Crystal, Space group, Case, Theory, Remark, Isotropic ¹⁷⁷Hf hyperfine coupling a [MHz], Axial ¹⁷⁷Hf hyperfine coupling b (A∥ = a + 2b) [MHz]
monoclinic HfO2, P21/c, "C on O's site next to Mg on Hf's site, charge +1, spin 1/2, on the O site with 3 Hf at a mean 2.08 Å, about C1 symmetry, nucleus: Hf with 7 O at 2.01 to 2.27 Å and 1 C at 2.66 Å, 2.66 Å from the atom with the most spin", PBEsol on HSE06 geometries, the isotropic part lacks core polarization, 25.7, 1.42